Computed values

- orthorhombic Dy3Cu4Ge4 (Immm): r2SCAN Cu–Ge nearest-neighbor distance 2.47 Å, Dy–Ge nearest-neighbor distance 2.92 Å
- monoclinic BeIn2I4 (P21): r²SCAN+rVV10 Be–I nearest-neighbor distance 2.41 Å, In–I nearest-neighbor distance 3.33 Å
- cubic Ba2ScVO6 (Fm-3m): r2SCAN V–O nearest-neighbor distance 1.90 Å, Sc–O nearest-neighbor distance 2.12 Å, Ba–O nearest-neighbor distance 2.85 Å
- Ca3Cu2Sb3 (Cmcm): r2SCAN Cu–Sb nearest-neighbor distance 2.63 Å, Ca–Sb nearest-neighbor distance 3.08 Å, Ca–Cu nearest-neighbor distance 3.10 Å